1. α-quartz silicon(IV) oxide, potassium–carbon defect pair (K_i–C_Si), charge 0, spin 1/2, about C1 symmetry, nucleus: K with 7 O at 2.35 to 2.80 Å and 1 C at 3.04 Å, part of the defect, 3.04 Å from the atom with the most spin: hybrid DFT (HSE06) e²qQ/h of ³⁹K -5.88 MHz, ηQ 0.36, spin density integrated over the atom's Voronoi cell 0.003 electrons, spin-up minus spin-down s occupation in the atom's PAW sphere 0.001 electrons
2. a-In-Zn-O (cation ratio In:Zn = 1:5), O atom (neighbours Zn at 1.88 Å (which has 3 O), Zn at 2.03 Å (4 O), Zn at 2.03 Å (5 O), In at 2.15 Å (6 O)), defect-free, quenched sample 6, 1 eV broadening, energy scale calibrated to ZnO's measured peak: r²SCAN with a full core hole (remark: not checked against measurements; a learned potential made the glass) oxygen K-edge photoabsorption cross section at peak 1 of 3 0.82 Mb, σ_abs at O K-edge peak 2 of 3 0.80 Mb, photoabsorption cross-section σ at the 3rd of 3 O K-edge peaks 0.55 Mb
3. H-terminated Ge(111) (one H per top Ge atom) with 6.4 H per nm² additionally adsorbed, 1.25 nm² cell: r²SCAN+rVV10 (remark: a rebuilt layer, which a real surface needn't reach; from a provisional projection) initial-state average ICOHP of the back bonds to Ge left unbroken, for surface Ge that gains 1 added H neighbours -5.28 eV, avg. ICOHP (Ge–Ge back bonds, intact), after modification, surface Ge bound to 1 added H -5.37 eV
4. the reaction AlHI2* → AlI2* + H* on Al/Cu-terminated θ-CuAl2(101): r²SCAN+rVV10//rev-vdW-DF2 (remark: this method puts whole depositions too far uphill) ΔE of reaction with adsorbates at infinite separation -0.15 eV
5. PH* → H* + P* on Pt(111): rev-vdW-DF2 (remark: the saddle is mainly another motion than the bond's breaking) P-H separation at the saddle point for the dissociating bond 1.46 Å, ν‡ (magnitude of the imaginary frequency, fixed slab) 607 cm-1, net atomic Bader charges summed over the adsorbate in the transition state 0.37 e, zero-point energy correction to the forward activation energy -0.06 eV
6. GaAs (F-43m) with Hg replacing 1.56% of the Ga atoms (3.4×10²⁰ cm⁻³), periodic array of neutral dopants, at the undoped r2SCAN lattice, no spin-orbit coupling: DFT (r2SCAN) (remark: not checked against measurements) band velocity renormalization v/v_undoped at the Fermi surface (corrected for Brillouin-zone folding) 0.92, Bloch character of the unfolded band at the Fermi energy 78 %, Hg character of the band at the Fermi surface 4.8 %, projected weight of the undoped band on the atom to be replaced, at the Fermi surface 0.4 %
7. amorphous In-Ga oxide (In:Ga = 1:1), In atom (bonded to 5 O; to 6 O without the defect; 1.98 Å from the defect) at an O vacancy (charge 0; the missing O was bonded to 3 In and 1 Ga; nearest metals In at 1.7 Å, In at 2.0 Å, In at 2.4 Å, Ga at 2.4 Å and Ga at 3.4 Å): LAK on r²SCAN geometries (remark: such values missed their lab check, which had only other elements; a learned potential made the glass) nuclear quadrupole interaction constant C_Q(¹¹⁵In) -168 MHz
8. regular C-C bond with added H and OH near the interface of SiO2 on the polar faces of 4H-SiC (model 4), 1.1 Å into the 4H-SiC from interface 1, the Si face, (0001), of 4H-SiC against SiO2: HISS (remark: one site in one model; a lower structure may be missing; the passivant doesn't stay bonded at the defect; the defect moves or rebonds away from this site; its depth differs with its charge; not checked against measurements) binding energy (positive if bound) relative to a free H atom and a free OH radical (charge -1 before and after) 5.20 eV
9. the reaction 2 Ni(acac)2(g) + 7/2 [AlCl3]2(g) + 13/2 H2(g) → Ni2Al3(s) + 4 Al(acac)Cl2(g) + 13 HCl(g), acac: acetylacetonate: CCSD(T) with measured sublimation enthalpies and rev-vdW-DF2's formation energy of the solid change in enthalpy on reaction, ΔH, at 298 K 5.14 eV
10. bare SnO2(110) in the rutile structure, ordered monolayer of the phosphonic acid C11H26NO3P (R-PO(OH)2 → RPO3H* + H*, R = 11-aminoundecyl, H* on a surface anion): r²SCAN+rVV10 on rev-vdW-DF2 geometries (remark: this kind of calculation missed its lab check; sensitive to the slab's thickness; at one density or more, not every molecule is bonded to the surface; at one density or more, a proton has passed between the heads, so the equation gives their average form; at one density or more, protons moved, so the layer isn't quite the equation's product) surface coverage that minimizes the energy per molecule (out of 2.33, 3.11 and 4.66) 2.33 molecules/nm²
11. amorphous In-Zn oxide (In:Zn = 2:1), O atom (bonded to 3 In; 3.41 Å from the defect) at interstitial H (charge -1; as H on metal; nearest metals In at 1.8 Å, In at 1.9 Å, In at 3.0 Å, In at 3.4 Å and Zn at 3.7 Å): LAK on r²SCAN geometries (remark: such values missed their lab check; a learned potential made the glass; usually not the lowest form at this charge; includes a lasting rearrangement of the glass) ¹⁷O C_Q 5.68 MHz
12. reaction MoCp2* → Mo(Cp)* + (Cp)* on Mo/Si-terminated tetragonal MoSi2(110): RPBE//rev-vdW-DF2 energy barrier for the surface reaction from the adsorbed initial state 0.77 eV
13. Sr single atom + V_Se(top) + V_Se(bottom), nearest pair, in free-standing 1T-PtSe2 monolayer, at the transition state for passing through: r²SCAN+rVV10 out-of-plane distance from the centre plane of the sheet 1.29 Å, Bader effective charge of Sr, positive for electron loss 1.51 e, Hirshfeld spin moment of Sr 0.01 μB, total magnetic moment 0.0 μB, minimum Sr–Pt distance 2.84 Å, E_def(sheet) 2.61 eV
14. bilayer of α-In2Se3-type In2Te3 (fourfold side down) midway between AbBcA BaAcB and AbBcA CbBaC stacking, sites lettered from the bottom, anions in capitals: optB86b-vdW (remark: not checked against measurements; rough, as the gap is nearly or fully closed; a layer's own planes slip at some shifts, so it may keep its form only by symmetry) electrostatic potential offset between vacuum plateaus (top minus bottom) -1394.1 mV
15. interstitial H in a non-crystalline In-Si-Zn mixed oxide (In:Si:Zn = 3:1:2 by moles of metal), 145-atom sample no. 1: HSE06 + transition-state theory with r²SCAN prefactors (remark: a learned potential made the glass; the activation energy is too high, to judge by measurements on In-Ga-Zn oxides) Ea of defect diffusion in charge state +1, 100–400 °C 1.28 eV, log10 D0 (cm²/s), q = +1, 100–400 °C -1.4
16. hexagonal tantalum nitride (Ta5N6) [P63/mcm], platinum on the tantalum site (PtTa), the lowest of the inequivalent sites: PBEsol on r²SCAN geometries (remark: not checked against measurements) defect formation energy of dissolved Pt, chemical potentials fixed by bulk Pt and bulk Ta 5.13 eV
17. isolated W(ads) at step B (triangular microfacet) of Ir(111): DFT (PBEsol) (remark: the adatom is metastable, as it's lower once it enters or rearranges the surface) energy at the lower step edge relative to the terrace -1.129 eV
18. monoclinic zirconium(IV) oxide, nitrogen–gallium defect pair (NO–GaZr), charge -1, spin 1/2, on the O site with 3 Zr at a mean 2.09 Å, about C1 symmetry, nucleus: Zr with 6 O at 2.04 to 2.27 Å and 1 N at 2.20 Å, 2.2 Å from the atom with the most spin: DD-PBE0 on HSE06 geometries (remark: this charge is never the stable one) quadrupolar coupling constant of ⁹¹Zr -21.4 MHz, spin density integrated over the atom's Voronoi cell -0.001 electrons
19. O vacancy with added H and F near the interface of HfO2/SiO2 on Si0.75Ge0.25(001) strained to Si, 0.1 Å into the amorphous SiO2 from interface 1, the upper (001) face of Si0.75Ge0.25 against SiO2: hybrid DFT (HSE06) (remark: one site in one model; not checked against measurements) energy released on binding free H and F atoms, with the system held at charge 0 throughout 7.09 eV, binding energy (positive if bound) relative to a free H atom and a free F atom (Fermi level at the VBM of Si0.75Ge0.25) 7.09 eV, binding energy (positive if bound) relative to a free H atom and a free F atom (Fermi level at mid-gap of Si0.75Ge0.25) 7.09 eV, binding energy (positive if bound) relative to a free H atom and a free F atom (Fermi level at the CBM of Si0.75Ge0.25) 7.09 eV
20. h-boron nitride [P63/mmc], hydrogen–silicon defect pair (H_i–Si_B), at the measured lattice, charge 0: DFT (r2SCAN) (remark: such values missed their lab check) mean initial-state N 1s binding energy shift of 3 atoms at 2.0 Å from the defect centre, relative to the pristine crystal -0.39 eV, initial-state N 1s core-level binding energy shift relative to the pristine crystal for an atom 2.8 Å from the defect center -0.10 eV, mean initial-state N 1s binding energy shift of 3 atoms at 3.1 Å from the defect centre, relative to the pristine crystal 0.18 eV
21. dissociation of adsorbed N2H4 into 2 adsorbed NH2 on Ru(0001) with 2.9 preadsorbed PF3 per nm², 1.02 nm² cell: rev-vdW-DF2 breaking N–N bond length in the transition state 1.96 Å, ν‡ (magnitude of the imaginary frequency, fixed slab) 345 cm-1, net atomic Bader charges summed over the adsorbate in the transition state -0.07 e, zero-point energy correction to the forward activation energy -0.12 eV
22. reaction AlH3(N(CH3)3)* → AlH2(N(CH3)3)* + H* on Al-terminated Al3Ti(110) precovered with 7.1 CH3 per nm², 1.4 nm² cell: optB88-vdW//rev-vdW-DF2 (remark: the same calculation in rev-vdW-DF2 missed its lab check on clean surfaces' barriers; the layer has a lower arrangement that the search missed; the layer rearranges into a higher form than its reference, and a lower one may exist; the search may have missed a lower arrangement of the layer; the layer is metastable) energy of the activated complex relative to the reactant in the gas phase -0.53 eV, difference in gas-referenced transition-state energy between the covered and clean surfaces (covered − clean) 0.74 eV
23. Ni(iPr-dad)2 adsorbed on Ni/Si-terminated NiSi(111) precovered with 3.9 Cl per nm², 1.54 nm² cell, iPr-dad: 1,4-diisopropyl-1,4-diazabutadiene: rev-vdW-DF2 (remark: this method missed its lab check on clean surfaces; includes a transfer of charge that depends on the cell, and is probably overstated; the search may have missed a lower arrangement of the layer; it binds differently on the clean surface) change in adsorbate binding energy from the clean surface (positive = weakened, negative = strengthened) 0.46 eV
24. Nb_3/m-HfO2(-111) (clean surface), lowest form found, unreacted with the surface: rev-vdW-DF2 (remark: the same calculation in r2SCAN+rVV10 missed its lab check) energy per atom relative to the bulk metal 2.25 eV